- ordered RuGa0.5Al0.5 in P4/mmm: r2SCAN volume per atom 13.4 Å3/atom
- Mg2Pb3S3Se2 in R-3m, under biaxial strain of -1% in the (10-10) plane: MACE-MPA-0 (machine-learned potential) frequency of the lowest Γ-point optical mode (negative values denote imaginary frequencies) 27.03 1/cm